Computed values

transition-state theory on PBEsol with r2SCAN+rVV10's prefactor run on a single Zr adatom at a close-packed step of Pt(100) (remark: the same calculation in r2SCAN+rVV10 missed its lab check on barriers; the adatom is metastable, as it's lower once it enters or rearranges the surface) finished: hop frequency per pathway for crossing the descending step at 25 °C = 3.2e-18 s⁻¹, hop frequency per pathway for crossing the descending step at 100 °C = 3.3e-12 s⁻¹, hop frequency per pathway for crossing the descending step at 250 °C = 2.4e-05 s⁻¹, hop frequency per pathway for crossing the descending step at 400 °C = 0.15 s⁻¹
HSE run on ceria (CeO2) (Fm-3m), gold on the cerium site, atoms exchanged with reservoirs of the pure elements (remark: a lower state may be missing; a hybrid suits this metal reservoir poorly; not checked against measurements) finished: formation energy in the -3 charge state with the Fermi level at the valence band maximum = 21.09 eV
ωB97M-V/SMD//B3LYP-D4 with no outer waters run on aqueous-phase reaction [Zr(OH)2(H2O)6]²⁺ + C2H6O2 → [Zr(C2H5O2)(OH)(H2O)5]²⁺ + 2 H2O, ligand, in any protonation state: ethylene glycol (remark: not checked against measurements, and ωB97M-V/SMD's mean absolute error on binding constants is 9.3 log units) finished: log10 equilibrium constant (25 °C) = 1.3, Δ_rG° at 25 °C = -7.4 kJ mol⁻¹
r2SCAN+rVV10//rev-vdW-DF2 run on RhF6 on Rh(111) with 11.9 preadsorbed Al atoms per nm², slab cell with a surface area of 1.01 nm² (remark: the same calculation in rev-vdW-DF2 missed its lab check on clean surfaces; it may split as it lands; the energy of spin polarization is rev-vdW-DF2's; the search may have missed a lower arrangement of the layer; the slab's lower magnetic state isn't used) finished: change in adsorption energy relative to the clean surface (positive = weaker binding) = -4.69 eV
r2SCAN+rVV10 with HSE06 band edges run on ordered Mg0.5Zn0.5Se (P-4m2), tin on the selenium site, atomically ordered alloy, growth limit most favourable to defect formation, tin and selenium chemical potentials of 0 and -1.66 eV, respectively, measured from the elements (remark: an unsure finite-size correction; not checked against measurements) finished: formation energy in the +3 charge state with the Fermi level at the valence band maximum = -0.12 eV
ωB97X-D3(BJ) run on transition state of the gas-phase protolysis Al(CH3CH(CH3)O)(CH3)Cl + HCl → Al(CH3CH(CH3)O)Cl2 + CH4, on the singlet potential energy surface finished: Al-C distance (breaking bond) = 2.01 Å, Al-C Mayer bond order (breaking bond) = 0.87, H-Cl distance (breaking bond) = 1.44 Å, H-Cl Mayer bond order (breaking bond) = 0.60, Al-Cl distance (forming bond) = 2.40 Å, Mayer bond order of the forming Al-Cl bond = 0.54
ωB97M-V/C-PCM//B3LYP-D4 run on SiHF2-SiH3 + ClO⁻ reaction in water (Si–Si bond oxidation, silicon cluster model), 3 more waters included explicitly, 1 mol dm⁻³ etchant, oxidation proceeds stepwise (remark: this method missed its lab check; the change with temperature is unreliable; another path, with a much lower barrier, may be taken instead; a deeper minimum may come first, from which it would be higher; rough, as its top isn't a saddle; only the oxidant's O transfer was searched, and its Cl transfer may be much faster) finished: log10 of the Eyring rate constant per bond (s⁻¹) at 80 °C and 1 M etchant = 6.9
r²SCAN run on SiGe (space group F-43m) doped with 3.7×10²⁰ cm⁻³ Mg occupying 1.56% of the Si sublattice, ordered alloy supercell, periodic charge-neutral doping, pristine r2SCAN lattice constants, SOC not included (remark: not checked against measurements; its carriers are neither clearly free nor bound) finished: total magnetization per dopant atom = 0.21 Bohr magnetons, Mg magnetic moment = 0.01 Bohr magnetons, magnetization on the sites adjacent to Mg = 0.05 Bohr magnetons
r2SCAN+rVV10 run on amorphous CaMgSi2O6, reaction Si-O + NH3 → Si-NH2 + H-O of one molecule with one Si-O bond, lowest found in a search over such bonds (remark: this method missed its lab check on reaction energies; a learned potential made the glass; the search is unsure in glasses with a metal) finished: overall reaction energy from the free gas molecule and guest-free glass to the product (negative if downhill) = -0.12 eV
PBEsol on HSE06 geometries run on monoclinic ZrO2 (P21/c), cadmium on the zirconium site, charge -1, spin 1/2, about C1 symmetry, nucleus: O with 2 Zr at 2.10 to 2.15 Å, 1 O at 2.39 Å and 1 Cd at 2.48 Å, with the most spin (remark: this charge is never the stable one) finished: ¹⁷O hyperfine coupling (A_xx + A_yy + A_zz)/3 = -22.7 MHz, anisotropic part b of the ¹⁷O hyperfine interaction (A∥ = a_iso + 2b) = -81.7 MHz, ¹⁷O quadrupole coupling constant = -9.32 MHz, site spin magnetisation (Voronoi-cell integration) = 0.540 electrons
r²SCAN run on amorphous oxide with a metal composition of In:Ga:Zn = 2:3:1, O atom (bonded to 1 In and 2 Ga at 1.83 to 2.18 Å) (the higher in coupling of 2 such), defect-free, melt-quenched sample 7 (remark: such values missed their lab check; a learned potential made the glass) finished: ¹⁷O quadrupole coupling constant (C_Q) = 3.96 MHz, quadrupolar asymmetry parameter η_Q = 0.46
r2SCAN+rVV10 run on vacancy-compensated Sr-doped Pca2₁ Hf0.5Zr0.5O2, Sr on 3.12% of cation sites and vacancies on 1.56% of O sites, -3% biaxially strained (001) film, disorder represented by a single Zr16Hf15SrO63 SQS, concerted polarization flip along the tetragonal pathway (remark: this method missed its lab check; real films switch at far lower fields) finished: E_c,int from the path's maximum slope, forward direction = 11.6 MV/cm, intrinsic coercive field from max. dE/dP along the path, backward switching = 6.3 MV/cm
r2SCAN+rVV10 run on bare NiO(100), etch step COF2(g) → COF (on 1 Ni and 1 O) + F (on 2 Ni), with the surface's Ni-O parted (COF2 breaking its C-F bond), 1.38 nm² cell (remark: no Hubbard U; the saddle covers only a later part of the step; the saddle covers only part of the step; the saddle may be that of another motion) finished: zero-point vibrational energy correction to the TS energy, with separated reactants as the zero of energy = 0.03 eV
r2SCAN+rVV10 run on SiOₓ (amorphous, x = 1.75, cell formula Si40O70), reaction Si-O + HCl → Si-Cl + H-O of one molecule with one Si-O bond, single 1.65 Å Si-O bond singled out for a low TS, attacked Si center bearing 3 O and 1 Si, outgoing O attached to 2 Si with its other bond 135° from the one that breaks (remark: this method missed its lab check on reaction energies; the glass is a bond-switching model) finished: Gibbs energy of reaction Δ_rG (25 °C, all partial pressures 1 bar) = 0.33 eV, Gibbs energy of reaction Δ_rG (400 °C, all partial pressures 1 bar) = 0.90 eV, Gibbs energy of reaction Δ_rG (900 °C, all partial pressures 1 bar) = 1.63 eV
r2SCAN+rVV10 on rescaled rev-vdW-DF2 geometries run on one Nb_Si substitutional defect in the outermost atomic plane of the MnP-structured RhSi(011) surface with Si termination, cell edges b₀ < a₀ < c₀ (remark: the same calculation in rev-vdW-DF2 missed its lab check on pure metals; reference state: a whole plane shifted sideways, so it may depend on the slab's size) finished: segregation energy E_seg with respect to the same type of site at a depth of 4.2 Å (negative if this site is favoured) = -0.31 eV
r²SCAN run on P6₃mc phase of ZnO with 1.39% of its zinc atoms replaced by vanadium (5.9×10²⁰ cm⁻³), neutral dopants in a periodic supercell, undoped r2SCAN lattice parameters, without SOC (remark: not checked against measurements; one dopant per cell can't show mixed charge states) finished: ratio of free-electron concentration to dopant concentration = 1